At the PBE0 level, a cobalt dopant on an iron site (Co_Fe) in naquite (iron monosilicide) (25% Co) (remark: doubtful: the moment doesn't fit the electron count, so bands are partly filled on this k-mesh) shows a theoretical energy gap between occupied and unoccupied states of 0.000 eV, a total spin moment per cell of 3.667 μB and a largest single-site spin moment (m_max) of 1.565 μB.

At the RPBE+D3 level, the (11-20) Zn3SeTe2 surface (P3m1, no. 156) (8.5 Å film) shows a theoretical Eg^dir of 1.841 eV.